DFT results

We ran r2SCAN meta-GGA on CaMgSnO4 [Imma] and found that its Ca RMS displacement per axis at 0 K is 0.046 Å, its Mg RMS displacement per axis at 0 K is 0.052 Å, its Sn RMS displacement per axis at 0 K is 0.031 Å and its O RMS displacement per axis at 0 K is 0.055 Å.
We ran r2SCAN meta-GGA on CsH₂PO₃ [P2₁/c] and found that its Cs RMS displacement per axis at 0 K is 0.051 Å, its H RMS displacement per axis at 0 K is 0.138 Å, its P RMS displacement per axis at 0 K is 0.058 Å and its O RMS displacement per axis at 0 K is 0.081 Å.
We ran r2SCAN+rVV10 on ordered In₀.₅Al₀.₅Sb [R3m] and found that its In RMS displacement per axis at 0 K is 0.043 Å, its Al RMS displacement per axis at 0 K is 0.055 Å and its Sb RMS displacement per axis at 0 K is 0.040 Å.
We ran r2SCAN meta-GGA on CaMg₅Se₆ [C2/m] and found that its Ca RMS displacement per axis at 0 K is 0.051 Å, its Mg RMS displacement per axis at 0 K is 0.063 Å and its Se RMS displacement per axis at 0 K is 0.043 Å.
We ran r2SCAN meta-GGA on hexagonal Cs₂NaGaF₆ and found that its Cs RMS displacement per axis at 0 K is 0.045 Å, its Na RMS displacement per axis at 0 K is 0.063 Å, its Ga RMS displacement per axis at 0 K is 0.040 Å and its F RMS displacement per axis at 0 K is 0.068 Å.
When Ca₂PI [R-3m] is calculated with r2SCAN+rVV10, the Ca RMS displacement per axis at 0 K is 0.053 Å, the P RMS displacement per axis at 0 K is 0.053 Å and the I RMS displacement per axis at 0 K is 0.045 Å.
When KSrAsO₄·8H₂O [I4₁md] is calculated with r2SCAN meta-GGA, the K RMS displacement per axis at 0 K is 0.062 Å, the Sr RMS displacement per axis at 0 K is 0.046 Å, the H RMS displacement per axis at 0 K is 0.137 Å, the As RMS displacement per axis at 0 K is 0.040 Å and the O RMS displacement per axis at 0 K is 0.073 Å.
When YCuF₆ [R-3] is calculated with r2SCAN meta-GGA, the Y RMS displacement per axis at 0 K is 0.040 Å, the Cu RMS displacement per axis at 0 K is 0.039 Å and the F RMS displacement per axis at 0 K is 0.067 Å.
We ran r2SCAN+U on Ca2TaMoO6 [P21/c] and found that its Ca RMS displacement per axis at 0 K is 0.048 Å, its Ta RMS displacement per axis at 0 K is 0.026 Å, its Mo RMS displacement per axis at 0 K is 0.030 Å and its O RMS displacement per axis at 0 K is 0.056 Å.
When Ca₂YW₂O₈(AsO₄) [I4₁/a] is calculated with r2SCAN meta-GGA, the Ca RMS displacement per axis at 0 K is 0.048 Å, the Y RMS displacement per axis at 0 K is 0.035 Å, the W RMS displacement per axis at 0 K is 0.030 Å, the As RMS displacement per axis at 0 K is 0.034 Å and the O RMS displacement per axis at 0 K is 0.057 Å.
We ran r2SCAN+rVV10 on AlGeTe [R-3m] and found that its Al RMS displacement per axis at 0 K is 0.055 Å, its Ge RMS displacement per axis at 0 K is 0.044 Å and its Te RMS displacement per axis at 0 K is 0.042 Å.
When Ba2WO3F4 [Cc] is calculated with r2SCAN meta-GGA, the Ba RMS displacement per axis at 0 K is 0.039 Å, the W RMS displacement per axis at 0 K is 0.029 Å, the O RMS displacement per axis at 0 K is 0.061 Å and the F RMS displacement per axis at 0 K is 0.068 Å.